compound, case, method, remark, result
bare Mo(110), "In atom (bonded to 3 C, and to 3 Mo of the surface) of intact adsorbed InMe3, coverage 0.89 per nm²", RPBE ΔSCF on r²SCAN+rVV10 geometries, "not checked against measurements; partly dissociated, with a bond stretched by over 18%; at best metastable, as a reacted form is lower", "core-level In 3d5/2 binding-energy shift (relative to In bonded to 3 C in gaseous InMe3, after adding the adsorbate-free surface's work function) -2.42 eV"
α-cristobalite SiO2(101) with 4.9 single silanols per nm², "In atom (in CH4InO; bonded to O and C, and to 2 O of the surface) of the adsorbed product of the step O-InMe2* + H2O → O-InMe(OH)* + CH4 (earlier: InMe3 binds at O-H and loses Me as CH4), coverage 0.61 per nm²", HSE06 ΔSCF on r²SCAN+rVV10 geometries, not checked against measurements; the product may have lower forms, In 3d5/2 core-level shift vs. In bonded to 3 C in gas-phase TMIn 0.65 eV
fluorinated (111) surface of cubic bixbyite In2O3 with 10.1 F atoms per nm², surface In atom (bonded to 3 O and 4 F; 1.9 Å below the surface's top heavy atom), PBEsol ΔSCF on r²SCAN+rVV10 geometries, "its lab check passed, but had no case like this; one of several forms of this termination", E_B(In 3d5/2) − E_B(substrate In 3d5/2) 0.59 eV
amorphous InGaZnO4 with 6.9 OH per nm², "surface In atom (bonded to 4 O, and to Cl of the adsorbate; 1.3 Å below the adsorbate-free surface's top heavy atom) beside reacted SiMe3Cl (split into C3H9Si (on O) and Cl (on In)), coverage 0.86 per nm²", HSE06 ΔSCF on r²SCAN+rVV10 geometries, "its lab check passed, but had no case like this; one small patch, and a learned potential made the glass; the surface is metastable, as it has a lower form; other products may be lower", E_B(In 3d5/2) − E_B(substrate In 3d5/2) 0.75 eV